According to r²SCAN ΔSCF, an O atom (of a hydroxyl; neighbours Zn at 2.01 Å (which has 4 O), Ga at 2.19 Å (5 O), In at 2.21 Å (6 O); H at 0.980 Å; 0.98 Å from the defect) at interstitial H (charge +1; as a hydroxyl; nearest metals Zn at 2.3 Å, In at 2.3 Å, Zn at 2.4 Å, Ga at 2.7 Å and Zn at 3.0 Å) in amorphous In-Ga-Zn-O (In:Ga:Zn = 2:1:3) (remark: a learned potential made the glass; without the cell's charged background, about 0.2 eV higher per unit of positive charge) has an O 1s XPS binding energy shift vs. the mean over O atoms in the defect-free film of 1.66 eV.